Calculated properties

DFT-PBE run on monoclinic Ca2Ir2SO5 in Cm finished: density = 7.473 g/cm³, mean distance to the nearest neighbour = 2.142 Å, lattice constant a = 10.21 Å, lattice constant b = 3.324 Å, lattice constant c = 7.552 Å, β of the conventional cell = 91.59 °
DFT-PBE run on cubic Sc3AlN4 in Pm-3m finished: density = 4.160 g/cm³, mean distance to the nearest neighbour = 2.215 Å, lattice constant a = 4.430 Å, mean distance from Sc to its 6 nearest neighbours = 2.215 Å, mean distance from Al to its 6 nearest neighbours = 2.215 Å
DFT-PBEsol run on triclinic GaAl4As2P3 in P1 finished: density = 3.272 g/cm³, mean distance to the nearest neighbour = 2.385 Å, lattice constant a = 5.548 Å, lattice constant b = 6.792 Å, lattice constant c = 6.796 Å, mean distance from As to its 4 nearest neighbours = 2.449 Å
DFT-PBEsol run on cubic BaCaSn2O6 in Fm-3m finished: density = 6.261 g/cm³, mean distance to the nearest neighbour = 2.207 Å, lattice constant a = 8.153 Å, mean distance from Ba to its 12 nearest neighbours = 2.882 Å, mean distance from Ca to its 12 nearest neighbours = 2.882 Å
DFT-PBE run on cubic SnGe7 in P-43m finished: density = 5.120 g/cm³, mean distance to the nearest neighbour = 2.534 Å, lattice constant a = 5.881 Å, mean distance from Sn to its 4 nearest neighbours = 2.631 Å, mean distance from Ge to its 4 nearest neighbours = 2.536 Å
DFT-PBE run on tetragonal Zr2CN in P4/mmm finished: density = 6.871 g/cm³, mean distance to the nearest neighbour = 2.326 Å, mean distance from N to its 6 nearest neighbours = 2.327 Å, mean distance from C to its 6 nearest neighbours = 2.327 Å
DFT-PBEsol run on monoclinic Ga2AlBN2As2 in Pm finished: density = 5.055 g/cm³, mean distance to the nearest neighbour = 1.888 Å, mean distance from Al to its nearest neighbour = 1.863 Å, mean distance from B to its nearest neighbour = 1.562 Å
DFT-PBEsol run on orthorhombic HfZr2VN4 in Cmmm finished: density = 8.816 g/cm³, mean distance to the nearest neighbour = 2.218 Å, lattice constant a = 6.256 Å, lattice constant b = 8.895 Å, lattice constant c = 3.168 Å, mean distance from Hf to its 6 nearest neighbours = 2.238 Å
DFT-r2SCAN run on RuCoIrNiSi8 in P2/m finished: density = 6.351 g/cm³, mean distance to the nearest neighbour = 2.319 Å, lattice constant a = 6.683 Å, lattice constant b = 3.839 Å, lattice constant c = 6.855 Å, β of the conventional cell = 109.1 °
DFT-PBE run on monoclinic Nb3Zr2N5 in C2/m finished: density = 7.796 g/cm³, mean distance to the nearest neighbour = 2.209 Å, lattice constant a = 10.60 Å, lattice constant b = 3.158 Å, lattice constant c = 7.771 Å, β of the conventional cell = 119.5 °
DFT-PBE run on tetragonal HfZrGe2O8 in I-4m2 finished: density = 6.279 g/cm³, mean distance to the nearest neighbour = 1.826 Å, lattice constant a = 6.744 Å, lattice constant c = 6.314 Å, mean distance from Ge to its 4 nearest neighbours = 1.764 Å
DFT-PBE run on L12 Pd3Au in Pm-3m finished: density = 13.42 g/cm³, mean distance to the nearest neighbour = 2.826 Å, lattice constant a = 3.997 Å, mean distance from Pd to its 12 nearest neighbours = 2.826 Å, mean distance from Au to its 12 nearest neighbours = 2.826 Å
DFT (LDA) run on In4As3P in P-43m finished: density = 5.559 g/cm³, mean distance to the nearest neighbour = 2.567 Å, lattice constant a = 5.977 Å, mean distance from As to its 4 nearest neighbours = 2.603 Å, mean distance from P to its 4 nearest neighbours = 2.546 Å
DFT-r2SCAN run on triclinic LaB2O4Br in P-1 finished: density = 4.476 g/cm³, mean distance to the nearest neighbour = 1.686 Å, lattice constant a = 4.247 Å, lattice constant b = 6.659 Å, lattice constant c = 8.483 Å, mean distance from Br to its nearest neighbour = 2.966 Å
DFT-r2SCAN run on monoclinic TiSn3S4Te2Se2 in C2/m finished: density = 4.952 g/cm³, mean distance to the nearest neighbour = 2.599 Å, lattice constant a = 12.59 Å, lattice constant b = 8.057 Å, lattice constant c = 7.375 Å, β of the conventional cell = 122.0 °
DFT-r2SCAN run on monoclinic Y3Sc3FeSbP in Pm finished: density = 4.943 g/cm³, mean distance to the nearest neighbour = 2.805 Å, lattice constant a = 7.662 Å, lattice constant b = 3.993 Å, lattice constant c = 7.717 Å, β of the conventional cell = 119.7 °